DFT results

## Si(111), with one H on each top Si atom, etch step (*Si)GeHCl2 + HCl(g) → *SiH + GeHCl3(g) (HCl breaking the last Ge-Si back bond), 1.15 nm² cell
HSE06-D3(BJ)//r2SCAN+rVV10 with a CCSD(T) cluster correction results
remark: r2SCAN+rVV10 missed its lab check on barriers
activation energy from the adsorbed state: 2.31 eV
barrier height relative to the separated reactants: 2.07 eV
backward barrier from the surface-bound products: 2.32 eV

## α-quartz SiO2(0001) surface with 9.7 geminal OH groups per nm², etch step (*O)2SiF2 + CH2F2(g) → (*O)SiF3 + *OCH2F (CH2F2 breaking the Si-O back bond), computational cell spanning 1.44 nm² in the surface plane
transition-state theory on rev-vdW-DF2//r2SCAN+rVV10 results
remark: r2SCAN+rVV10 missed its lab check on barriers; a lower path may exist
log base 10 of the number of barrier crossings per second per open site from the gas at 25 °C and 1 Torr: -44.7
log base 10 of the number of barrier crossings per second per open site from the gas at 250 °C and 1 Torr: -25.2
log base 10 of the number of barrier crossings per second per open site from the gas at 600 °C and 1 Torr: -14.6
decadic logarithm of the barrier-crossing rate constant in s⁻¹ from the adsorbed state at 25 °C: -39.1
decadic logarithm of the barrier-crossing rate constant in s⁻¹ from the adsorbed state at 250 °C: -17.8
decadic logarithm of the barrier-crossing rate constant in s⁻¹ from the adsorbed state at 600 °C: -6.3

## glassy InGaZnO4, O atom (of a hydroxyl; neighbours Ga at 1.98 Å (which has 5 O), In at 2.21 Å (5 O), In at 2.54 Å (6 O); H at 0.975 Å; 0.98 Å from the defect) at interstitial H (charge +1; as a hydroxyl; nearest metals Ga at 2.5 Å, In at 2.7 Å, In at 2.8 Å, Ga at 3.1 Å and In at 3.1 Å)
HSE06 on r2SCAN geometries results
remark: such values missed their lab check; a learned potential made the glass
oxygen-17 quadrupolar coupling C_Q: -5.72 MHz
η (EFG): 0.18

## pristine ruthenium (0001) substrate, surface Ru atom (bonded to 9 Ru, and to Al of the adsorbate; level with the adsorbate-free surface's top heavy atom; one of 2 alike) beside reacted AlCl3 (split into AlCl2 (on Ru) and Cl (on Ru)), adsorbed at an areal density of 0.99/nm²
RPBE ΔSCF on r2SCAN+rVV10 geometries results
remark: its lab check passed, but had no case like this; other products may be lower
Ru 3d5/2 XPS peak position on a Fermi-referenced binding-energy scale calibrated with one measured line: 279.48 eV
ΔBE(Ru 3d5/2) vs. the substrate peak: -0.52 eV

## step in which adsorbed CH3C(CH)(CH3)NH2 and adsorbed O react to give adsorbed CH3C(C)(CH3)NH2 and adsorbed OH on Mo(110)
rev-vdW-DF2 results
C–H distance in the transition state, breaking bond: 1.54 Å
H–O distance in the transition state, forming bond: 1.21 Å
magnitude of the imaginary frequency at the transition state in the rigid-slab approximation: 1345 1/cm
net adsorbate charge at the transition state from Bader analysis: -1.60 e
ΔZPE‡ (forward): -0.12 eV

## C11b WSi2(001), Si termination, smooth bare surface, terminated with the top layer 1.29 Å above the next ((W)) layer, (1×1) surface cell
LAK + Boltzmann transport results
remark: the same calculation in r2SCAN missed its lab check on pure metals
diffuse scattering fraction 1 - p (0 for specular scattering): 0.000
one surface's contribution to (ρ − ρ0)d in a thick film: 0.02 μΩ cm nm
diffuse scattering fraction 1 - p before relaxation (0 for specular scattering): 0.000
thickness-normalised excess resistivity Δρ·d for one surface of a thick film, 100% diffuse scattering: 57.15 μΩ cm nm

## β-Ga2O3(001) slab in vacuum (6 cation layers, bulk space group C2/m), indexed on a 12.2 × 3.0 × 5.8 Å cell, 2×1 cell, with 1 × (O replaced by 2 Cl) on each face per 37 Å² cell
r2SCAN+rVV10 results
remark: not checked against measurements
effective coordination number (ECoN) of cation layer 1, counted from the surface (average of the two surfaces): 4.7
effective coordination number (ECoN) of cation layer 2, counted from the surface (average of the two surfaces): 4.9
effective coordination number (ECoN) of cation layer 3, counted from the surface (average of the two surfaces): 4.9

## monoclinic hafnium oxide, osmium dopant on a hafnium site (Os_Hf), net spin moment: 2 μB for charge 0, 1 μB for charge -1
HSE06 results
(0/-) CTL above the VBM: 3.55 eV
(0/-) CTL below the CBM: 2.17 eV